We ran r2SCAN+rVV10 on the reaction Si-O + NH3 → Si-NH2 + H-O of one molecule with one Si-O bond in organosilicate glass (SiCOH) with CH3/Si = 2/3 (Si27C18O45H54 model) (at the top of the reaction barrier for one typical 1.61 Å bond, first shell of attacked Si: 4 O, of departing O: 2 Si, starting angle at O 139°) (remark: the glass is a bond-switching model) and found that its Bader charge on the attacked Si atom is 3.22 e, its Bader effective charge of the departing O atom is -1.51 e, its Bader charge of the nitrogen from the molecule is -1.51 e and its AIM charge on the hydrogen atom being transferred is 0.57 e.
We ran r2SCAN+rVV10 on the reaction Si-O + H2O → Si-OH + H-O of one molecule with one Si-O bond in amorphous SiOₓ with x = 1.75 (modelled as Si40O70) (at one 1.63 Å bond picked for a low transition state, with the attacked Si bonded to 4 O, and the leaving O to 2 Si at an angle of 137° to the bond, before the molecule comes) (remark: the glass is a bond-switching model) and found that its Bader charge on the attacked Si atom is 3.27 e and its Bader effective charge of the departing O atom is -1.62 e.
We ran r2SCAN+rVV10 on the reaction Si-CH3 + HCl → Si-Cl + CH4 of one molecule with one Si-CH3 bond in amorphous hydrogenated silicon carbide (a-SiC:H) containing 42 at.% hydrogen (Si40C44H60 model) (at one 1.89 Å bond picked for a low product, with the attacked Si bonded to 4 C, and the leaving C to 3 H and 1 Si at angles of 104°, 109° and 122° to the bond, with the molecule beside it, before it reacts) (remark: the glass is a bond-switching model) and found that its Bader charge on the attacked Si atom is 2.78 e, its Bader effective charge of the departing C atom is -0.71 e, its Bader charge of the chlorine from the molecule is -0.37 e and its AIM charge on the hydrogen atom being transferred is 0.33 e.
When the reaction Si-N + HBr → Si-Br + H-N of one molecule with one Si-N bond in a-SiCN:H with 39 at.% H (modeled as Si36N22C28H54) (at one 1.76 Å bond picked as typical, with the attacked Si bonded to 1 H, 1 N and 2 C, and the leaving N to 3 Si at angles of 106° and 117° to the bond, with the molecule beside it, before it reacts) is calculated with r2SCAN+rVV10 (remark: the glass is a bond-switching model), the Bader charge on the attacked Si atom is 2.84 e, the Bader effective charge of the departing N atom is -2.27 e, the Bader charge of the bromine from the molecule is -0.22 e and the AIM charge on the hydrogen atom being transferred is 0.19 e.
We ran r2SCAN+rVV10 on the reaction Si-O + HCl → Si-Cl + H-O of one molecule with one Si-O bond in OSG network (SiCOH) of composition Si22C22O33H66 with as many CH3 groups as silicon atoms (at one 1.65 Å bond picked for a low product, with the attacked Si bonded to 3 O and 1 C, and the leaving O to 2 Si at an angle of 128° to the bond, before the molecule comes) (remark: the glass is a bond-switching model) and found that its Bader charge on the attacked Si atom is 3.14 e and its Bader effective charge of the departing O atom is -1.64 e.
We ran r2SCAN+rVV10 on the reaction Si-N + HF → Si-F + H-N of one molecule with one Si-N bond in Si2N2O glass (at one 1.75 Å bond picked as typical, with the attacked Si bonded to 1 O and 3 N, and the leaving N to 3 Si at angles of 87° and 134° to the bond, at the transition state) (remark: a learned potential made the glass; other bonds change too; the highest of 3 saddles) and found that its Bader charge on the attacked Si atom is 3.12 e, its Bader effective charge of the departing N atom is -2.16 e, its Bader charge of the fluorine from the molecule is -0.80 e and its AIM charge on the hydrogen atom being transferred is 0.61 e.
When the reaction Si-O + NH3 → Si-NH2 + H-O of one molecule with one Si-O bond in fluorosilicate glass (SiOF) with 7% F (modelled as Si36F8O68) (at one 1.62 Å bond picked as typical, with the attacked Si bonded to 4 O, and the leaving O to 2 Si at an angle of 141° to the bond, at the transition state) is calculated with r2SCAN+rVV10 (remark: the glass is a bond-switching model), the Bader charge on the attacked Si atom is 3.22 e, the Bader effective charge of the departing O atom is -1.54 e, the Bader charge of the nitrogen from the molecule is -1.53 e and the AIM charge on the hydrogen atom being transferred is 0.56 e.
When the reaction Si-O + NH3 → Si-NH2 + H-O of one molecule with one Si-O bond in amorphous SiOCN with 11% H (modelled as Si40O40N18C10H14) (at one 1.63 Å bond picked as typical, with the attacked Si bonded to 1 O, 2 N and 1 C, and the leaving O to 2 Si at an angle of 114° to the bond, before the molecule comes) is calculated with r2SCAN+rVV10 (remark: the glass is a bond-switching model), the Bader charge on the attacked Si atom is 3.05 e and the Bader effective charge of the departing O atom is -1.63 e.
When the reaction Si-O + NH3 → Si-NH2 + H-O of one molecule with one Si-O bond in regular-density glassy SiO2 (structure created by bond switching) (in the product state after cleavage of one typical Si–O bond (length 1.62 Å, Si–O–Si angle 157°, Si center bound to 4 O, departing O to 2 Si)) is calculated with r2SCAN+rVV10 (remark: the glass is a bond-switching model), the Bader charge on the attacked Si atom is 3.24 e, the Bader effective charge of the departing O atom is -1.46 e, the Bader charge of the nitrogen from the molecule is -1.63 e and the AIM charge on the hydrogen atom being transferred is 0.65 e.
We ran r2SCAN+rVV10 on the reaction Si-H + HBr → Si-Br + H2 of one molecule with one Si-H bond in hydrogenated amorphous silicon nitride (SiN:H) with 20% H (modelled as Si44N62H26) (at one 1.47 Å bond picked as typical, with the attacked Si bonded to 1 H and 3 N, and the leaving H to 1 Si, with the molecule beside it, before it reacts) (remark: the glass is a bond-switching model) and found that its Bader charge on the attacked Si atom is 2.98 e, its Bader effective charge of the departing H atom is -0.68 e, its Bader charge of the bromine from the molecule is -0.08 e and its AIM charge on the hydrogen atom being transferred is 0.08 e.
When the reaction Si-O + NH3 → Si-NH2 + H-O of one molecule with one Si-O bond in PSG with a cation fraction P/(P + Si) of 1/9 (model Si32P4O74) (at one 1.63 Å bond picked for a low transition state and for a low product, with the attacked Si bonded to 4 O, and the leaving O to 1 P and 1 Si at an angle of 155° to the bond, before the molecule comes) is calculated with r2SCAN+rVV10 (remark: the glass is a bond-switching model), the Bader charge on the attacked Si atom is 3.27 e and the Bader effective charge of the departing O atom is -1.60 e.
When the reaction Si-O + NH3 → Si-NH2 + H-O of one molecule with one Si-O bond in amorphous SiO2 with one OH group per six Si atoms (Si36O75H6 model) (at the top of the reaction barrier for one typical 1.61 Å bond, first shell of attacked Si: 4 O, of departing O: 2 Si, starting angle at O 156°) is calculated with r2SCAN+rVV10 (remark: the glass is a bond-switching model), the Bader charge on the attacked Si atom is 3.23 e, the Bader effective charge of the departing O atom is -1.52 e, the Bader charge of the nitrogen from the molecule is -1.56 e and the AIM charge on the hydrogen atom being transferred is 0.58 e.
We ran r2SCAN+rVV10 on the reaction Si-H + HF → Si-F + H2 of one molecule with one Si-H bond in a-Si:H (10% H, H12Si108 cell) (at one 1.49 Å bond picked for a low transition state, with the attacked Si bonded to H at 1.49, H at 1.49, Si at 2.30 and Si at 2.30 Å, and the leaving H to Si at 1.49 Å, the 2nd of 2 such, with the molecule beside it, before it reacts) (remark: a learned potential made the glass) and found that its Bader charge on the attacked Si atom is 1.42 e, its Bader effective charge of the departing H atom is -0.63 e, its Bader charge of the fluorine from the molecule is -0.78 e and its AIM charge on the hydrogen atom being transferred is 0.72 e.
We ran r2SCAN+rVV10 on the reaction Si-N + NH3 → Si-NH2 + H-N of one molecule with one Si-N bond in amorphous SiBCN with 8 at.% H (Si28B24N54C8H10 model) (at one 1.67 Å bond picked as typical, with the attacked Si bonded to 3 N and 1 C, and the leaving N to 3 Si at angles of 124° and 140° to the bond, before the molecule comes) (remark: the glass is a bond-switching model) and found that its Bader charge on the attacked Si atom is 2.98 e and its Bader effective charge of the departing N atom is -2.33 e.
We ran r2SCAN+rVV10 on the reaction Si-O + H2 → Si-H + H-O of one molecule with one Si-O bond in carbon-doped oxide (SiCOH) with one CH3 for every three Si (amorphous Si30C10O55H30 model) (transition state for one 1.62 Å Si–O bond chosen for a low TS energy, attacked Si bonded to 4 O, leaving O bonded to 2 Si with a bond angle of 122°) (remark: the glass is a bond-switching model) and found that its Bader charge on the attacked Si atom is 3.21 e, its Bader effective charge of the departing O atom is -1.53 e, its partial charge (Bader) on the attacking H of the molecule is -0.53 e and its AIM charge on the hydrogen atom being transferred is 0.48 e.
When the reaction Si-C + H2O → Si-OH + H-C of one molecule with one Si-C bond in amorphous organosilicate dielectric (SiCOH) with a CH2 bridge fraction of 0.25 (model composition Si32C16O48H32) (product formed by breaking one 1.86 Å Si-C bond singled out for a low TS, attacked Si center bearing 3 O and 1 C, outgoing C attached to 2 H and 2 Si with its other bonds 110°, 110° and 112° from the one that breaks) is calculated with r2SCAN+rVV10 (remark: the glass is a bond-switching model), the Bader charge on the attacked Si atom is 3.25 e, the Bader effective charge of the departing C atom is -0.77 e, the Bader charge of the oxygen from the molecule is -1.47 e and the AIM charge on the hydrogen atom being transferred is 0.02 e.